Calculated properties

zincblende LaN by r²SCAN => electron effective mass 0.42 m_e
perovskite SnSrO₃ in Pnma, #62, recoil-free γ-ray resonance absorption by tin-119 by r²SCAN => isomer shift against CaSnO3 or SnO2 (Sn) 0.04 mm/s, quadrupole splitting (Sn) -0.06 mm/s, field gradient Vzz (Sn) 0.74 ×10²¹ V/m², field gradient's asymmetry (Sn) 0.07
Y₈Ge₃Te₄Se in R3̄m, #166 by r²SCAN+rVV10 => reflectance (450 nm) 32 %, reflectance (550 nm) 33 %, reflectance (633 nm) 37 %, reflectance (650 nm) 37 %
Hf₃ScN₂ in P3̄m1, #164 by r²SCAN => mean Bader charge (Sc) 1.52 e, mean Bader charge (Hf) 0.82 e, mean Bader charge (N) -1.99 e